## ordered RbAgSe₀.₅Te₀.₅ (P6̄m2, #187), point defect Pt_Ag (next to 3 Te), 1 out of 8
r2SCAN+rVV10 results
remark: doubtful: the moment doesn't fit the electron count, so bands are partly filled on this k-mesh
net spin magnetization integrated over the cell: 0.556 Bohr magnetons
highest spin magnetic moment among all atomic sites: 0.179 Bohr magnetons

## ordered In₀.₂Ga₀.₂Al₀.₆P (Cm, #8), point defect V_P⁰ (site 2 of 5), simulation box of 30 atoms
PBEsol results
remark: doubtful: the moment doesn't fit the electron count, so bands are partly filled on this k-mesh
net spin magnetization integrated over the cell: 0.854 Bohr magnetons
highest spin magnetic moment among all atomic sites: 0.051 Bohr magnetons

## Rb₃BiF₆ (R3, #146), point defect V_F⁰ (site 2 of 2), simulation box of 30 atoms
PBEsol results
net spin magnetization integrated over the cell: 1 Bohr magnetons
highest spin magnetic moment among all atomic sites: 0.164 Bohr magnetons

## ZnIn₆SiN₈ (P4̄2m, #111), point defect Sb_Si, 1 out of 4
SOGGA results
remark: doubtful
net spin magnetization integrated over the cell: 0.479 Bohr magnetons
highest spin magnetic moment among all atomic sites: 0.019 Bohr magnetons

## K₃OBr (P4/mbm, #127), point defect V_Br⁰, simulation box of 30 atoms
optPBE-vdW results
net spin magnetization integrated over the cell: 0.979 Bohr magnetons
highest spin magnetic moment among all atomic sites: 0.013 Bohr magnetons

## Fe3Nb3SO11 (P1), far pair
SCAN+rVV10 results
remark: not the ground state; doubtful: the run may have ended in a false, metastable or unconverged electronic or spin state
net spin magnetization integrated over the cell: 28 Bohr magnetons

## SbAsO₃, point defect V_Sb⁰ in a sheet, simulation box of 30 atoms
PBEsol results
net spin magnetization integrated over the cell: 1 Bohr magnetons
highest spin magnetic moment among all atomic sites: 0.223 Bohr magnetons

## BaBiO₃ (barium bismuthate) (R3, #146), point defect V_Bi⁰ (site 1 of 2), simulation box of 30 atoms
PBEsol results
remark: doubtful
net spin magnetization integrated over the cell: 0.126 Bohr magnetons
highest spin magnetic moment among all atomic sites: 0.459 Bohr magnetons

## CsNa₂SbSe₄ (I4̄2m, #121), point defect V_Cs⁰, simulation box of 32 atoms
LDA results
remark: doubtful
net spin magnetization integrated over the cell: 0.461 Bohr magnetons
highest spin magnetic moment among all atomic sites: 0.037 Bohr magnetons

## NaScIn₂Cl₆ (R3, #146), point defect V_In⁰ (site 1 of 2), simulation box of 30 atoms
r²SCAN results
net spin magnetization integrated over the cell: 1 Bohr magnetons
highest spin magnetic moment among all atomic sites: 0.391 Bohr magnetons

## Al₇P₂As₅ (I4̄m2, #119), point defect Pᵢ⁰, simulation box of 70 atoms
MGGAC results
net spin magnetization integrated over the cell: 1 Bohr magnetons
highest spin magnetic moment among all atomic sites: 0.295 Bohr magnetons

## Hf2S2SeTe (Pm), Nb substituting for Hf (next to 2 S, 2 Se and 2 Te), 1 in 8
PBEsol results
remark: doubtful
net spin magnetization integrated over the cell: 0.289 Bohr magnetons
highest spin magnetic moment among all atomic sites: 0.205 Bohr magnetons

## Li3TaO4 (P2/c), P substituting for O (5-fold site), 1 in 16
PBEsol results
remark: doubtful
net spin magnetization integrated over the cell: 0.996 Bohr magnetons
highest spin magnetic moment among all atomic sites: 0.301 Bohr magnetons

## gamma-magnesium orthosilicate, point defect Ir_Mg, 1 out of 8
PBEsol results
remark: doubtful: the moment doesn't fit the electron count, so bands are partly filled on this k-mesh
net spin magnetization integrated over the cell: 0.875 Bohr magnetons
highest spin magnetic moment among all atomic sites: 0.558 Bohr magnetons

## ordered Mg₀.₅Zn₀.₅O (C222, #21), point defect V_Mg⁰ (site 2 of 2), simulation box of 24 atoms
LAK results
net spin magnetization integrated over the cell: 2 Bohr magnetons
highest spin magnetic moment among all atomic sites: 0.419 Bohr magnetons

## LiNbO₃ (LN) (Pm, #6), point defect F_O (2-fold site), 1 out of 18
r2SCANh results
remark: doubtful
net spin magnetization integrated over the cell: 0.000 Bohr magnetons
highest spin magnetic moment among all atomic sites: 0.000 Bohr magnetons

## Bi₂STeCl₂ (P3m1, #156), point defect Sb_Te, 25% Sb substitution
rVV10 results
remark: doubtful: the moment doesn't fit the electron count, so bands are partly filled on this k-mesh
net spin magnetization integrated over the cell: 0.556 Bohr magnetons
highest spin magnetic moment among all atomic sites: 0.181 Bohr magnetons

## TaVO₅ (Pnma, #62), point defect Ru_V, 1 out of 4
r²SCAN results
net spin magnetization integrated over the cell: 1 Bohr magnetons
highest spin magnetic moment among all atomic sites: 0.462 Bohr magnetons

## InCrBF6 (P1), O substituting for F (site 4 of 6), 4.17% O
r2SCAN+rVV10 results
net spin magnetization integrated over the cell: 15 Bohr magnetons
highest spin magnetic moment among all atomic sites: 3.169 Bohr magnetons

## Na₂LiScCl₆ (R3, #146), point defect V_Cl⁰ (site 2 of 2), simulation box of 40 atoms
r²SCAN results
net spin magnetization integrated over the cell: 1 Bohr magnetons
highest spin magnetic moment among all atomic sites: 0.423 Bohr magnetons

## ordered MoSSe₀.₇₅Te₀.₂₅ (Cm, #8), point defect V_Se⁰ (site 1 of 3), simulation box of 24 atoms
LDA results
net spin magnetization integrated over the cell: 0.000 Bohr magnetons
highest spin magnetic moment among all atomic sites: 0.000 Bohr magnetons

## Cs2Fe2TeI7 (P1), far pair
PBEsol+U results
remark: not the ground state
net spin magnetization integrated over the cell: 18 Bohr magnetons
highest spin magnetic moment among all atomic sites: 3.860 Bohr magnetons

## MnSe (manganese(II) selenide) (R3̄m, #166), point defect V_Se⁰ (site 1 of 2), simulation box of 24 atoms
HSE06 results
remark: not the ground state
net spin magnetization integrated over the cell: 56.21 Bohr magnetons
highest spin magnetic moment among all atomic sites: 4.622 Bohr magnetons

## AgIn₄AlTe₈ (P4̄2m, #111), point defect Sb_Te (next to 1 Ag and 2 In), 1 out of 16
MVS results
remark: doubtful
net spin magnetization integrated over the cell: 0.333 Bohr magnetons
highest spin magnetic moment among all atomic sites: 0.122 Bohr magnetons

## YTl₂InBr₆ (R3, #146), point defect Pb_Tl (site 2 of 2), 1 out of 6
TASK results
net spin magnetization integrated over the cell: 1 Bohr magnetons
highest spin magnetic moment among all atomic sites: 0.263 Bohr magnetons

## K₂NaInBr₄ (P2/m, #10), point defect Pb_In, 1 out of 4
r²SCAN results
net spin magnetization integrated over the cell: 1 Bohr magnetons
highest spin magnetic moment among all atomic sites: 0.420 Bohr magnetons

## GaAl₃N₃P (Cm, #8), point defect V_Ga⁰ (next to 4 N), simulation box of 32 atoms
LDA results
remark: doubtful: the moment doesn't fit the electron count, so bands are partly filled on this k-mesh
net spin magnetization integrated over the cell: 2 Bohr magnetons
highest spin magnetic moment among all atomic sites: 0.607 Bohr magnetons

## CsMnO6At (P312), neutral Cs interstitial, 27-atom cell
revM06 results
net spin magnetization integrated over the cell: 8 Bohr magnetons
highest spin magnetic moment among all atomic sites: 3.029 Bohr magnetons

## BaGaAlS₄ (P4/nbm, #125), point defect Gaᵢ⁰, simulation box of 28 atoms
r2SCAN+D3(BJ) results
net spin magnetization integrated over the cell: 1 Bohr magnetons
highest spin magnetic moment among all atomic sites: 0.420 Bohr magnetons

## ordered HfS₀.₂₅Se₁.₇₅ (Pm, #6), point defect V_Se⁰ (site 3 of 7), simulation box of 24 atoms
LDA results
remark: doubtful
net spin magnetization integrated over the cell: 0.444 Bohr magnetons
highest spin magnetic moment among all atomic sites: 0.063 Bohr magnetons

## LuVO₄ (lutetium orthovanadate) (C2/c, #15), point defect Pd_Lu, 1 out of 4
r²SCAN results
net spin magnetization integrated over the cell: 1 Bohr magnetons
highest spin magnetic moment among all atomic sites: 0.585 Bohr magnetons

## MnZnF₄ (Pnc2, #30), point defect V_F⁰ (next to 1 Mn and 2 Zn), simulation box of 24 atoms
r2SCAN+rVV10 results
remark: not the ground state
net spin magnetization integrated over the cell: 19 Bohr magnetons
highest spin magnetic moment among all atomic sites: 4.420 Bohr magnetons